Computed values

TiCu5 (Cmmm) | DFT-PBEsol | bulk modulus B 159 GPa
Mg3Zn3S2TeSe3 (Cm) | DFT-PBEsol | bulk modulus B 55 GPa